We ran r2SCAN meta-GGA on an In atom (bonded to 5 O at 2.04 to 2.16 Å) in amorphous In-Ga-Zn-O (In:Ga:Zn = 4:1:1) (defect-free, quenched sample 1) (remark: such values missed their lab check, which had only other elements; a learned potential made the glass) and found that its quadrupole coupling C_Q of ¹¹⁵In is 158 MHz and its field-gradient asymmetry η is 0.74.
We ran HSE06-D3(BJ)//r2SCAN+rVV10 on the reaction O-H* + (O)2Zr(C5H5)(NMe2)* → (O)3Zr(C5H5)* + HNMe2 (later ligand exchange; following O-H* + ZrCp(NMe2)3 → O-Zr(C5H5)(NMe2)2* + HNMe2 and then O-H* + O-Zr(C5H5)(NMe2)2* → (O)2Zr(C5H5)(NMe2)* + HNMe2; the grafted Zr is bonded to three O of the surface) on hydroxylated m-ZrO2(-111) with 4.5 bridging OH groups per nm² (1.33 nm² cell) (remark: not checked against measurements) and found that its reaction energy (to the separated products) is 1.45 eV, its reaction energy (to the adsorbed products, before desorption) is 0.38 eV and its desorption energy of the gaseous product is 1.07 eV.
We ran r2SCAN-D4//ωB97X-D3(BJ) on the CHF2CHF + CF3 dissociation channel of the isolated CF3CHFCHF2 molecule (parent molecule: 1,1,1,2,3,3-hexafluoropropane) (remark: not checked against measurements) and found that its bond dissociation energy at 0 K is 3.66 eV.
When the polar Pca2₁ phase of ZrO2 with 12.5 cat.% Al and F on 6.25% of anion sites (stress-free, one quasi-random Zr28Al4O60F4 cell, lowest unconstrained path found for polarization reversal in 32 formula units) is calculated with r2SCAN+rVV10 (remark: the polar phase is strongly distorted; a more distorted form of the stress-free polar phase is lower), the volume per cation site (at the transition state) is 33.84 Å³ and the theoretical band gap (at the transition state) is 4.45 eV.